Calculated properties

amorphous phase of In-Ga-Zn-O with 1:3:2 cation stoichiometry, Ga atom (neighbours O at 1.88, 1.89 and 1.90 Å; H at 1.54 Å; nearest metal Ga at 3.01 Å; 1.54 Å from the defect) at an O vacancy holding two H (charge 0; as two H on metals; the missing O was bonded to 1 In, 1 Ga and 2 Zn; nearest metals Zn at 1.7 Å, Ga at 1.9 Å, Zn at 2.3 Å, In at 2.4 Å and Zn at 3.5 Å)
functional: HSE06 ΔSCF on r2SCAN geometries
remark: not checked against measurements; a learned potential made the glass
core-level Ga 2p binding-energy shift (relative to its element's mean in the defect-free film): 0.55 eV

the gas-phase reaction ZnH(NEt2) → Zn + HNEt2
functional: ωB97M-V//PBE0-D3(BJ)
remark: not checked against measurements
reaction enthalpy at 298 K: 1.7 kJ/mol
Gibbs energy of reaction at 298 K and 1 bar: -33 kJ/mol
Gibbs energy of reaction at 500 K and 1 bar: -57 kJ/mol
Gibbs energy of reaction at 700 K and 1 bar: -81 kJ/mol